MoCrAsP3 (#8)
functional: rMS-RPBEl
remark: doubtful: it includes the strain energy of another functional's geometry
E_f: -0.3 eV atom⁻¹

V4Rh4Co (#139)
functional: DFT (PBEsol)
E_f: -0.3 eV atom⁻¹